crystal, system, functional, IAO partial charge of Fe [e], intrinsic atomic orbital charge on the 5-aminotetrazolate ligand [e], IAO charge per coordinated H2O (avg.) [e], hydroxo ligand charge q(OH) from IAO population analysis [e], max q_IAO(H) [e], Nα − Nβ on Fe
aqueous [Fe(CH2N5)(OH)(H2O)4], "octahedral, quintet, ligand bound by 1 ring N; ligand, in any protonation state: 5-aminotetrazolate", ωB97M-V/SMD//B3LYP-D4 with no outer waters, 1.38, -0.79, 0.04, -0.77, 0.428, 3.77